{"compound": "AlTi3N", "space_group": "Cmcm, no. 63", "method": "r2SCAN", "B0 [GPa]": 156}
{"compound": "VSi19CN29H10", "space_group": "P1, no. 1", "method": "r2SCAN", "B0 [GPa]": 109}
{"compound": "TiScN2", "space_group": "P4/mmm, no. 123", "method": "r2SCAN", "B0 [GPa]": 251}
{"compound": "magnesium telluride (MgTe)", "space_group": "R3m, no. 160", "method": "r2SCAN+rVV10", "B0 [GPa]": 42}
{"compound": "Rh2O3", "space_group": "R-3c", "method": "r2SCAN", "B0 [GPa]": 251}
{"compound": "SrGe2", "space_group": "P-3m1", "method": "r2SCAN+rVV10", "B0 [GPa]": 54}
{"compound": "CoOF", "space_group": "Pmn21", "method": "r2SCAN", "B0 [GPa]": 158}
{"compound": "InZn2AgSe4", "space_group": "P3m1, no. 156", "method": "r2SCAN+rVV10", "B0 [GPa]": 68}